First-principles data

Formula & Symmetry & Functional & ΔE(Fm$\bar{3}$m − this structure) [eV/atom] \\
\hline
ε-TiH2 & I4/mmm & rev-vdW-DF2 & 0.002 \\